Calculated properties

With r²SCAN, we obtain for Ba2AuAl2 (R-3m) a direction-averaged Drude plasma frequency of 3.200 eV, an unscreened plasma energy in the basal plane of 3.605 eV, a free-carrier plasma energy in the c direction of 2.175 eV, a direction-averaged ρλ of 21.62 10⁻¹⁶ Ω m², a product of resistivity and electron mean free path in the ab plane of 17.56 10⁻¹⁶ Ω m² and a ρλ figure of merit for c-axis transport of 40.23 10⁻¹⁶ Ω m².
Calculations on CrS2 (Pa-3) with r2SCAN+rVV10 yield a magnetic moment per atom of 0.68 μ_B/atom.
In the lab, In2S3 (I41/amd) shows a formation enthalpy of -0.718 eV/atom (Knudsen mass spectrometry). With RPA@r2SCAN, we obtain for indium sulfide (R-3m) an E_form of -0.79 eV/atom.
With LDA, we obtain for VIrRhZn (Imm2) a near-Fermi-level density of states (DOS, window half-width ≈ 0.4 eV) of 0.729 states/eV per atom.